## SrCaPt$_8$B$_2$ in P6/mmm, C replacing B (C$_\text{B}$), 25% C substitution
PBEsol+SOC results
near-Fermi-level density of states (DOS, window half-width ≈ 0.4 eV): 0.515 states/eV per atom

## RbCuCl3 in I4/mcm
BEEF-vdW results
remark: doubtful: it includes the strain energy of another functional's geometry
formation energy: -1.25 eV atom⁻¹

## K$_2$PtBr$_4$ in P4/mmm, Te replacing Br (Te$_\text{Br}$), substitution level 1/16
TASK results
net magnetic moment of the simulation cell (spin only): 1 μB

## LaAgGa$_2$In in F222
r2SCAN meta-GGA results
near-Fermi-level density of states (DOS, window half-width ≈ 0.4 eV): 0.264 states/eV per atom

## MoNiCu (11-20) surface in P-6m2, 6.1 Å thin film
HISS results
workfunction: 4.87 eV

## Pd$_{13}$Sn$_2$ (100) surface in P-1, 9.0 Å thin film
PET-OMat-S (machine-learned potential) results
γ$_{surf}$: 1.38 J/m2

## BaGa3Al in I4mm, (100) surface, 6.8 Å film
N12 results
near-Fermi-level density of states (DOS, window half-width ≈ 0.2 eV): 0.572 states/eV per atom

## Mg$_3$HgTeSe$_3$ in R3m
PET-OMat-S (machine-learned potential) results
polycrystalline shear wave velocity: 1.792 km s⁻¹
elastic Debye temperature θ$_D$: 193.8 K

## GeSi$_3$C$_3$Sn in C2, neutral Sn antisite on the Si site (Sn$_\text{Si}$) (next to 2 C), 32-atom host supercell
HSEsol results
calculated max. energy gap near E$_F$: 0.765 eV
calculated occupied-unoccupied gap: 0.765 eV

## ScHf$_2$Pt$_9$ in P4/mmm
TASK results
remark: doubtful
near-Fermi-level density of states (DOS, window half-width ≈ 0.4 eV): 0.337 states/eV per atom

## Cd3HgZn4Te8 in R3m, V substituting for Zn (site 2 of 4), 1 in 12
DFT (PBEsol) results
remark: doubtful: it relaxed to a cell whose proportions differ from the given one's by over 8%
net magnetic moment of the simulation cell (spin only): 2.875 μB
maximum spin magnetic moment on a single atom: 2.415 μB

## Hf4NbC4 in I4/m, neutral C vacancy, 36-atom cell
r2SCAN meta-GGA results
near-Fermi-level density of states (DOS, window half-width ≈ 0.4 eV): 0.386 states/eV per atom

## Au$_5$Cu$_4$, film with its surfaces parallel to the (001) planes, ~7 Å thick, outermost Au replaced by Ag
DFT (PBEsol) results
near-Fermi-level density of states (DOS, window half-width ≈ 0.2 eV): 0.265 states/eV per atom

## RbSnCl$_2$I (110) surface in P2$_1$/m, 9.2 Å thin film
HSE12 results
calculated E$_g$^dir: 4.286 eV

## GdIrIn in P31m, Ni replacing Ir (Ni$_\text{Ir}$) (next to 6 Gd and 3 In), substitution level 1/9
r2SCAN meta-GGA results
substitutional energy: 0.89 eV

## Mg2SnSiP4 in I-4, (100) surface, 14.5 Å film
HSE06 hybrid DFT results
electron affinity χ: 3.63 eV